Simulation summary

1. Au3CuInBi [P3m1]: PET-OMat-S (machine-learned potential) (remark: doubtful: it relaxed to a cell whose proportions differ from the given one's by over 8%) energy of formation -0.02 eV per atom
2. Be2BO3H [R-3c], -1.5% biaxial strain in the (0001) plane: r2SCAN meta-GGA mean electron mass 1.26 electron masses
3. triclinic InSeO₃F [P1̄, No. 2]: vdW-DF-cx (remark: doubtful: it includes the strain energy of another functional's geometry) energy of formation -1.30 eV per atom
4. TlIF6 [R-3m]: mBEEF volume 18.8 Å³ per atom
5. tetragonal CuZnHgBSe₄ [I4̄, No. 82], +1% uniaxial strain along [100]: PET-OMAD-S (machine-learned potential) volume 20.5 Å³ per atom
6. Sr2CdH6 [I4/mmm]: DFT-LDA energy of formation -0.46 eV per atom
7. NaVN2 [Fd-3m]: HSE06 hybrid DFT theoretical band gap 1.31 eV
8. rhombohedral CaAl₂ [R3̄m, No. 166], on the lattice of CaSn2: GGA-PBEsol density of states within about 0.2 eV of the Fermi level 1.039 states/eV per atom, mean Fermi velocity 4.092 10⁵ m/s
9. orthorhombic Mo₄IrPt₂Ni [Amm2, No. 38]: GGA-PBEsol volume 14.4 Å³ per atom
10. monoclinic Ni₂AgCu₂Al₅ [C2/m, No. 12], -1.2% biaxial strain in the (010) plane: EAM (force field) (remark: doubtful: it relaxed to a cell whose proportions differ from the given one's by over 8%) volume 15.8 Å³ per atom
11. orthorhombic Ti₃NiPd₂Ge₂Si [Amm2, No. 38]: r2SCAN meta-GGA density of states within about 0.2 eV of the Fermi level 0.522 states/eV per atom
12. SnTeS4 [P2/m], +4.5% shear strain between [100] and [010]: rev-vdW-DF2 (remark: doubtful) hole mass (harmonic mean over directions) 0.526 m_e
13. orthorhombic Ni₂BiSbO₈ [Immm, No. 71], on the lattice of Fe2BiSbO8: GGA-PBEsol mean distance to the nearest neighbour 1.944 Å, mean distance from the Ni site to its 6 nearest neighbours 1.943 Å
14. TiVFeCo [F-43m]: rVV10 (remark: doubtful: it includes the strain energy of another functional's geometry) energy of formation -0.27 eV per atom
15. monoclinic Ge₆SSe₂Te₃ [C2/m, No. 12], at 1 GPa: HSE06@PBE theoretical band gap 0.48 eV
16. tetragonal KGaSiS₄ [I4̄, No. 82]: r2SCAN meta-GGA theoretical band gap 3.58 eV
17. monoclinic InAl₃N₃Sb [Cm, No. 8]: r2SCAN meta-GGA lattice constant a 12.73 Å, lattice constant b 3.091 Å, lattice constant c 8.819 Å, density 4.616 g/cm³, mean distance to the nearest neighbour 2.017 Å, β of the conventional cell 131.8 °
18. tetragonal Zr₃Pt₄As₄ [I4̄2m, No. 121], on the lattice of Zr3Pt4Sb4: HSE06 hybrid DFT theoretical smallest direct gap 0.735 eV
19. tetragonal CrNi₂Al₃ [P4/mmm, No. 123], +1% biaxial strain in the (001) plane: MACE-MPA-0 (machine-learned potential) (remark: not the ground state) energy relative to the unstrained cell 0.662 meV/atom, mean in-plane stress, positive in tension 0.863 GPa
20. monoclinic C₄Cl₆ [C2/m, No. 12], at 1.5 GPa: HSE06+D3 lattice constant a 7.957 Å, lattice constant b 9.776 Å, lattice constant c 5.726 Å, density 2.018 g/cm³, mean distance to the nearest neighbour 1.587 Å, shortest distance from Cl to its first shell of neighbours 1.761 Å
21. monoclinic Ti₁₇O₄₇ [P2/m, No. 10]: PBEsol+SOC theoretical band gap 0.00 eV
22. rhombohedral CaAl₂P₂ [R3̄m, No. 166], on the lattice of CaAl2As2: r2SCAN meta-GGA mean distance to the nearest neighbour 2.602 Å, mean distance from the P site to its 3 nearest neighbours 2.500 Å
23. SrCuO2 [Cmcm]: PET-MAD-S 1.6 (machine-learned potential) volume 14.2 Å³ per atom
24. tetragonal Ti₄CO₂N [P4/mmm, No. 123]: r2SCAN meta-GGA energy of formation -2.09 eV per atom
25. rhombohedral In₃Ga₄SbAs₆ [R3m, No. 160], +1% biaxial strain in the (0001) plane: r2SCAN meta-GGA lattice constant a 4.234 Å, lattice constant c 71.65 Å, density 5.351 g/cm³, mean distance to the nearest neighbour 2.514 Å, shortest distance from Sb to its first shell of neighbours 2.617 Å, longest distance from Sb to its first shell of neighbours 2.828 Å
26. orthorhombic MnPSiO [Pmc2₁, No. 26]: r2SCAN meta-GGA net moment 1.03 μB per atom
27. orthorhombic Pd₂Pt₆Si [Immm, No. 71], -1% uniaxial strain along [010]: r2SCAN meta-GGA longest distance from Si to its first shell of neighbours 2.733 Å, mean transverse strain 0.376 %
28. La2AsBr2 [P-3m1]: rev-vdW-DF2 energy of formation -1.96 eV per atom
29. AgCu2Al4 [R-3m], at 2 GPa: r2SCAN meta-GGA volume 14.5 Å³ per atom
30. tetragonal HgInGa₄Se₈ [P4̄2m, No. 111], -1% biaxial strain in the (001) plane: r2SCAN meta-GGA (remark: doubtful: the average over energy may be far from the value at the Fermi level itself, and can even change the other way) density of states within about 0.4 eV of the Fermi level 0.236 states/eV per atom
31. tetragonal MgCu₂GeSe₄ [I4̄, No. 82]: HSE06 hybrid DFT theoretical band gap 1.47 eV
32. orthorhombic Sr₂Os₄GeP₃ [Amm2, No. 38]: r2SCAN+rVV10 (remark: doubtful: it includes the strain energy of another functional's geometry) energy of formation -0.64 eV per atom